According to r2SCAN+rVV10, an SnS-type monolayer of SnSiSeTe (Si and Te above, Sn and Se below) (uniform polarization reversal at fixed lattice, s is the path length over all atoms) (remark: not checked against measurements; the gap closes away from the polar form, so it's sensitive to the k-mesh) has a ΔE at s = 0.7 Å relative to the starting configuration of 100.1 meV per 4-atom cell, a ΔE at s = 0.87 Å relative to the starting configuration of 33.8 meV per 4-atom cell and a ΔE at s = 1.03 Å relative to the starting configuration of 0.0 meV per 4-atom cell.